- orthorhombic Hf0.5Zr0.5O2(100) film on an amorphous SiO2 substrate, added Al atom (bonded to 4 O at 1.75 to 1.85 Å; 0.9 Å into the orthorhombic Hf0.5Zr0.5O2 from the interface) at an O vacancy with 2 Al in place of Zr and Hf beside it (charge 0; 1.2 Å into the orthorhombic Hf0.5Zr0.5O2 from the interface) in a stack: HSE06 ΔSCF (remark: atoms' shifts narrowly missed their lab check; one small model of the interface; the alloy is an ordered stand-in) core-level Al 2p binding energy (from the valence band maximum of orthorhombic Hf0.5Zr0.5O2, calibrated to one measured line) 71.79 eV
- amorphous HfO2/amorphous InGaZn4O7 heterostructure, added Al atom (bonded to 4 O at 1.74 to 1.82 Å; 2.3 Å into the amorphous InGaZn4O7 from the interface) at Al on Zn's site with added H (charge +2; 3.6 Å into the amorphous InGaZn4O7 from the interface) in a stack: PBEsol ΔSCF on HSE06 geometries (remark: atoms' shifts narrowly missed their lab check; one small model of the interface) Al 2p core level to amorphous InGaZn4O7 VBM energy separation (calibrated to one measured peak) 72.92 eV